PBEsol run on Sn3Ge4Si2C [Cm] finished: atomic volume = 23.1 Å³/atom
PBE run on Pb2SeTe [R-3m], (11-20) surface, 4.4 Å film finished: electron affinity (EA) = 3.41 eV